Calculated properties

B3LYP-D4/C-PCM gives the second intermediate in the aqueous cleavage of the Si-F bond of Si(OH)3-F by acid hydrolysis with H3O⁺ (6 further explicit waters, etchant at 1 mol/L, associative path; at this point: adduct) a Si–F_LG distance (LG: leaving group) of 1.771 Å.
B3LYP-D4/C-PCM predicts that the second transition state in the aqueous cleavage of the Si-F bond of Si(OH)3-F by OH⁻ (4 further explicit waters, etchant at 1 mol/L, associative path; at this point: Si-F breaks) has a Si–F_LG distance (LG: leaving group) of 2.128 Å and a magnitude of the unstable-mode frequency of 162 cm^-1.
ωB97X-D3(BJ) predicts that the insertion reaction SiF₄ + SiHCl → SiHClFSiF₃ in the gas phase has a bond length r(Si–F) (reactant 1, reacting bond) of 1.57 Å, a Si-F Mayer BO (reacting bond, reactant 1) of 1.20 and a q(Si) (Hirshfeld, reactant 1) of 0.69 e.
B3LYP-D4/C-PCM gives the second intermediate in the aqueous cleavage of the Si-F bond of Si(OH)3-F by water (4 further explicit waters, in pure water, associative path; at this point: adduct) a Si–F_LG distance (LG: leaving group) of 1.744 Å.
ωB97X-D3(BJ) predicts that the HfH₃F···SiH₃F product complex formed by gas-phase ligand exchange between HfH₂F₂ and SiH₄ (spin-zero state) has a Si-F bond distance (bond that forms during the reaction) of 1.66 Å and a Mayer bond order (MBO) of the Si–F bond created during the reaction of 0.83.